First-principles data

FeI₃Cl₄ (space group No. 44) | r2SCAN+U+rVV10 shifted to the HSE06 gap | refractive index along the a axis at 589 nm: 1.89 | refractive index along the b axis at 589 nm: 2.64 | real part of the refractive index for E ∥ c at 589 nm: 2.47
ReNaKCl₆ (space group No. 163) | r2SCAN+rVV10 shifted to the HSE06 gap | real part of the refractive index at 589 nm with the electric field perpendicular to c: 1.81 | real part of the refractive index for E ∥ c at 589 nm: 1.80
In₂MnZnBr₆ (space group No. 1) | r2SCAN+U+rVV10 shifted to the HSE06 gap | n (λ = 589 nm, E at 57° to b): 2.07 | n(589 nm) at 56° from the a axis: 2.08 | n(589 nm) at 34° from the a axis: 2.10
ZrNp₃Rb₃Se₈ (space group No. 166) | r2SCAN+rVV10 shifted to the HSE06 gap | real part of the refractive index at 589 nm with the electric field perpendicular to c: 2.15 | real part of the refractive index for E ∥ c at 589 nm: 2.30
PtGeAs (space group No. 61) | r2SCAN shifted to the HSE06 gap with spin–orbit coupling | refractive index along the a axis at 589 nm: 4.43 | refractive index along the b axis at 589 nm: 4.44 | real part of the refractive index for E ∥ c at 589 nm: 4.48
CeNa₂P₂ (space group No. 164) | r2SCAN shifted to the HSE06 gap | real part of the refractive index at 589 nm with the electric field perpendicular to c: 3.90 | real part of the refractive index for E ∥ c at 589 nm: 3.28
NH₄BAsO₄F (space group No. 9) | r2SCAN+rVV10 shifted to the HSE06 gap | refractive index along the b axis at 589 nm: 1.59 | n(589 nm) at 12° from the a axis: 1.59 | n(589 nm) at 12° from c: 1.62
Tl2ZnI4 (space group P21) | r2SCAN shifted to the HSE06 gap with spin–orbit coupling | refractive index along the b axis at 589 nm: 2.39 | index of refraction at 589 nm approximately perpendicular to the bc-plane: 2.43 | n(589 nm) at 3° from c: 2.48
Ni₂Ag₂TeO₆ (space group No. 12) | r2SCAN+U shifted to the HSE06 gap | index of refraction at 589 nm approximately perpendicular to the bc-plane: 2.15 | n(589 nm) at 7° from c: 2.17 | refractive index along the b axis at 589 nm: 2.18
Fe₂PbF₈ (space group No. 121) | r2SCAN+U shifted to the HSE06 gap | real part of the refractive index at 589 nm with the electric field perpendicular to c: 1.71 | real part of the refractive index for E ∥ c at 589 nm: 1.72
NaBrO2 (space group P21/c) | r2SCAN shifted to the HSE06 gap | n(589 nm) at 39° from c: 1.70 | refractive index along the b axis at 589 nm: 1.76 | n(589 nm) at 10° from the a axis: 2.03
SnIn₂Tl₂Cl₆ (space group No. 12) | r2SCAN+rVV10 shifted to the HSE06 gap | n(589 nm) at 17° from c: 2.22 | n(589 nm) at 31° from the a axis: 2.25 | refractive index along the b axis at 589 nm: 2.35
InEuI₃ (space group No. 63) | r2SCAN+rVV10 shifted to the HSE06 gap | refractive index along the a axis at 589 nm: 2.20 | refractive index along the b axis at 589 nm: 2.15 | real part of the refractive index for E ∥ c at 589 nm: 2.12
C14H24Ag2F4O4S4 (space group P-1) | r2SCAN+rVV10 shifted to the HSE06 gap | n(589 nm) at 19° from the a axis: 1.70 | n(589 nm) at 53° from c: 1.74 | n (λ = 589 nm, E at 33° to b): 1.75
NpK₃Rb₂O₆ (space group No. 12) | r2SCAN shifted to the HSE06 gap | n(589 nm) at 18° from the a axis: 1.82 | refractive index along the b axis at 589 nm: 1.82 | n(589 nm) at 40° from c: 1.84
TaMgLaCaO₆ (space group No. 7) | r2SCAN shifted to the HSE06 gap | n(589 nm) at 18° from c: 2.02 | refractive index along the b axis at 589 nm: 2.03 | n(589 nm) at 17° from the a axis: 2.04
HgK₂Cs₂Sb₂ (space group No. 166) | r2SCAN+rVV10 shifted to the HSE06 gap | real part of the refractive index at 589 nm with the electric field perpendicular to c: 2.54 | real part of the refractive index for E ∥ c at 589 nm: 4.53
MgRb₃Br₅ (space group No. 140) | r2SCAN+rVV10 shifted to the HSE06 gap | real part of the refractive index at 589 nm with the electric field perpendicular to c: 1.70 | real part of the refractive index for E ∥ c at 589 nm: 1.71
PdFeTeO₆ (space group No. 5) | r2SCAN+U shifted to the HSE06 gap | n(589 nm) at 22° from c: 2.05 | refractive index along the b axis at 589 nm: 2.40 | n(589 nm) at 22° from the a axis: 2.58
NaIrF5 (space group C2/c) | r2SCAN shifted to the HSE06 gap | refractive index along the b axis at 589 nm: 1.64 | n(589 nm) at 24° from c: 1.66 | n(589 nm) at 49° from the a axis: 1.66
CaC2-type BaC₂ | r2SCAN shifted to the HSE06 gap | real part of the refractive index at 589 nm with the electric field perpendicular to c: 1.81 | real part of the refractive index for E ∥ c at 589 nm: 2.05
RbIF₂ (space group No. 166) | r2SCAN shifted to the HSE06 gap | real part of the refractive index at 589 nm with the electric field perpendicular to c: 1.52 | real part of the refractive index for E ∥ c at 589 nm: 1.76
PbS₂ (space group No. 58) | r2SCAN shifted to the HSE06 gap with spin–orbit coupling | refractive index along the a axis at 589 nm: 3.43 | refractive index along the b axis at 589 nm: 2.74 | real part of the refractive index for E ∥ c at 589 nm: 3.19
Bi₂O₅Te (space group No. 39) | r2SCAN+rVV10 shifted to the HSE06 gap | refractive index along the a axis at 589 nm: 2.32 | refractive index along the b axis at 589 nm: 2.32 | real part of the refractive index for E ∥ c at 589 nm: 2.38 [experiment: refractive index 2.36 (smirnite, at 589 nm, middle principal value), refractive index 2.35 (smirnite, at 589 nm, least principal value)]